{"compound": "SnIn2Rh2 (10-10)", "space_group": "P-3m1", "system": "7.7 Å film", "method": "r2SCAN meta-GGA", "mean NN distance [Å]": 2.655, "film thickness measured between the outermost atomic centers [Å]": 6.394, "min. internuclear distance [Å]": 2.561}
{"compound": "Ca3N2 (calcium nitride)", "space_group": "P-3m1", "system": "(10-11) surface, 8.9 Å film", "method": "HSE06 hybrid DFT", "mean NN distance [Å]": 2.374, "film thickness measured between the outermost atomic centers [Å]": 8.002, "min. internuclear distance [Å]": 2.285}
{"compound": "Hf3Rh2CuGaAl2", "space_group": "Amm2", "system": "(010) surface, 18.5 Å film", "method": "r2SCAN meta-GGA", "mean NN distance [Å]": 2.611, "film thickness measured between the outermost atomic centers [Å]": 16.98, "min. internuclear distance [Å]": 2.492}
{"compound": "Hf3Zn2In", "space_group": "P4/mmm", "system": "(110) surface, 8.5 Å film", "method": "r2SCAN meta-GGA", "mean NN distance [Å]": 2.857, "film thickness measured between the outermost atomic centers [Å]": 6.713, "min. internuclear distance [Å]": 2.793}
{"compound": "YS2 (yttrium disulfide)", "space_group": "P21/c", "system": "(001) surface, 15.4 Å film", "method": "DFT (PBEsol)", "mean NN distance [Å]": 2.486, "film thickness measured between the outermost atomic centers [Å]": 13.96, "min. internuclear distance [Å]": 2.160}
{"compound": "InTi8 (001)", "space_group": "I4/mmm", "system": "7.8 Å film", "method": "r2SCAN meta-GGA", "mean NN distance [Å]": 2.756, "film thickness measured between the outermost atomic centers [Å]": 6.276, "min. internuclear distance [Å]": 2.693}
{"compound": "SnAg2Te3 (100)", "space_group": "Cmc21", "system": "20.2 Å film", "method": "HSE06 hybrid DFT", "mean NN distance [Å]": 2.753, "film thickness measured between the outermost atomic centers [Å]": 18.45, "min. internuclear distance [Å]": 2.713}
{"compound": "AlIn2 (001)", "space_group": "C2/c", "system": "13.3 Å film", "method": "r2SCAN meta-GGA", "mean NN distance [Å]": 2.882, "film thickness measured between the outermost atomic centers [Å]": 11.82, "min. internuclear distance [Å]": 2.731}
{"compound": "CoRuZrSc (110)", "space_group": "F-43m", "system": "11.2 Å film", "method": "r2SCAN meta-GGA", "mean NN distance [Å]": 2.673, "film thickness measured between the outermost atomic centers [Å]": 9.234, "min. internuclear distance [Å]": 2.548}
{"compound": "CaO2 (calcium peroxide)", "space_group": "Pna21", "system": "(100) surface, 3.5 Å film", "method": "HSE06 hybrid DFT", "mean NN distance [Å]": 1.731, "film thickness measured between the outermost atomic centers [Å]": 1.894, "min. internuclear distance [Å]": 1.470}
{"compound": "NbTa2ZrN4 (11-20)", "space_group": "P-6m2", "system": "7.5 Å film", "method": "r2SCAN meta-GGA", "mean NN distance [Å]": 2.105, "film thickness measured between the outermost atomic centers [Å]": 6.176, "min. internuclear distance [Å]": 1.980}
{"compound": "half-Heusler NiZrGe (110)", "system": "10.3 Å film", "method": "r2SCAN meta-GGA", "mean NN distance [Å]": 2.461, "film thickness measured between the outermost atomic centers [Å]": 8.277, "min. internuclear distance [Å]": 2.408}
{"compound": "NbZrTe4", "space_group": "C2/m", "system": "atomically thin sheet, 1 layer", "method": "r2SCAN+D3(BJ)", "mean NN distance [Å]": 2.836, "geometric thickness (center to center of the outermost atoms) [Å]": 3.650, "a-axis length [Å]": 3.824, "unit-cell parameter b [Å]": 6.623}
{"compound": "Cu3LaGe2 (10-10)", "space_group": "P63/mmc", "system": "7.1 Å film", "method": "r2SCAN meta-GGA", "mean NN distance [Å]": 2.481, "film thickness measured between the outermost atomic centers [Å]": 5.904, "min. internuclear distance [Å]": 2.290}
{"compound": "ZrHf4STe9", "space_group": "Cm", "system": "atomically thin sheet, 2 layers", "method": "r2SCAN+D3(BJ)", "mean NN distance [Å]": 2.811, "geometric thickness (center to center of the outermost atoms) [Å]": 10.41, "average spacing between neighboring layers [Å]": 6.775}
{"compound": "CdK2GeSe4", "system": "thin film exposing the (100) face, about 8 Å thick (on the ordered crystal's own axes), with Te for the outermost Se", "method": "DFT (PBEsol)", "mean NN distance [Å]": 2.691, "geometric thickness (center to center of the outermost atoms) [Å]": 6.819, "shortest interatomic distance between a substituted site and the remainder of the film [Å]": 2.497}
{"compound": "NaClF2", "space_group": "R-3m", "system": "(10-10) surface, 8.6 Å film", "method": "DFT (PBEsol)", "mean NN distance [Å]": 1.942, "film thickness measured between the outermost atomic centers [Å]": 8.524, "min. internuclear distance [Å]": 1.783}
{"compound": "NbW2TiO8 (010)", "space_group": "Cmmm", "system": "10.3 Å film", "method": "r2SCAN meta-GGA", "mean NN distance [Å]": 1.959, "film thickness measured between the outermost atomic centers [Å]": 10.02, "min. internuclear distance [Å]": 1.835}
{"compound": "TiAs (titanium arsenide)", "space_group": "P213", "system": "(001) surface, 10.0 Å film", "method": "r2SCAN meta-GGA", "mean NN distance [Å]": 2.553, "film thickness measured between the outermost atomic centers [Å]": 8.988, "min. internuclear distance [Å]": 2.504}
{"compound": "NiK2O2 (110)", "space_group": "I4/mmm", "system": "11.1 Å film", "method": "HSE06 hybrid DFT", "mean NN distance [Å]": 2.093, "film thickness measured between the outermost atomic centers [Å]": 8.434, "min. internuclear distance [Å]": 1.690}
{"compound": "In4PAs3 (110)", "space_group": "Pmn21", "system": "8.3 Å film", "method": "HSE06 hybrid DFT", "mean NN distance [Å]": 2.596, "film thickness measured between the outermost atomic centers [Å]": 7.006, "min. internuclear distance [Å]": 2.496}
{"compound": "BaAg5Ga2", "space_group": "Immm", "system": "(010) surface, 7.5 Å film", "method": "r2SCAN meta-GGA", "mean NN distance [Å]": 2.692, "film thickness measured between the outermost atomic centers [Å]": 5.979, "min. internuclear distance [Å]": 2.556}
{"compound": "Pb4SSe2Te (001)", "space_group": "C2/m", "system": "7.1 Å film", "method": "r2SCAN meta-GGA", "remark": "doubtful: the cell's symmetry or starting geometry may have kept it from a lower structure", "mean NN distance [Å]": 2.834, "film thickness measured between the outermost atomic centers [Å]": 6.666, "min. internuclear distance [Å]": 2.638}
{"compound": "Ir2Ba (001)", "space_group": "P4332", "system": "8.4 Å film", "method": "r2SCAN meta-GGA", "mean NN distance [Å]": 2.643, "film thickness measured between the outermost atomic centers [Å]": 7.058, "min. internuclear distance [Å]": 2.348}
{"compound": "monoclinic cobalt metagermanate (001)", "system": "7.4 Å film", "method": "HSE06 hybrid DFT", "mean NN distance [Å]": 1.782, "film thickness measured between the outermost atomic centers [Å]": 6.503, "min. internuclear distance [Å]": 1.688}
{"compound": "Y4SnC2Bi (11-20)", "space_group": "P-6m2", "system": "9.0 Å film", "method": "r2SCAN meta-GGA", "mean NN distance [Å]": 2.543, "film thickness measured between the outermost atomic centers [Å]": 7.308, "min. internuclear distance [Å]": 2.299}
{"compound": "NbRbAsO5Cl (100)", "space_group": "P4/nmm", "system": "13.4 Å film", "method": "HSE06 hybrid DFT", "mean NN distance [Å]": 1.917, "film thickness measured between the outermost atomic centers [Å]": 12.78, "min. internuclear distance [Å]": 1.617}
{"compound": "Sc2Ni6Si", "space_group": "C2/m", "system": "(001) surface, 10.7 Å film", "method": "r2SCAN meta-GGA", "mean NN distance [Å]": 2.343, "film thickness measured between the outermost atomic centers [Å]": 8.747, "min. internuclear distance [Å]": 2.220}
{"compound": "SnRu5Ti4 (101)", "space_group": "P4/mmm", "system": "9.0 Å film", "method": "r2SCAN meta-GGA", "mean NN distance [Å]": 2.510, "film thickness measured between the outermost atomic centers [Å]": 8.161, "min. internuclear distance [Å]": 2.395}
{"compound": "YAuCuSi2", "system": "(100) film, about 10 Å thick, with Cd for the outermost Au", "method": "DFT (PBEsol)", "mean NN distance [Å]": 2.520, "geometric thickness (center to center of the outermost atoms) [Å]": 9.154, "shortest interatomic distance between a substituted site and the remainder of the film [Å]": 2.628}
{"compound": "TiCoAs", "space_group": "Pnma", "system": "(010) surface, 7.3 Å film", "method": "r2SCAN meta-GGA", "mean NN distance [Å]": 2.339, "film thickness measured between the outermost atomic centers [Å]": 6.211, "min. internuclear distance [Å]": 2.248}
{"compound": "Y2ScZn", "space_group": "P4mm", "system": "(110) surface, 7.3 Å film", "method": "r2SCAN meta-GGA", "mean NN distance [Å]": 2.988, "film thickness measured between the outermost atomic centers [Å]": 5.018, "min. internuclear distance [Å]": 2.750}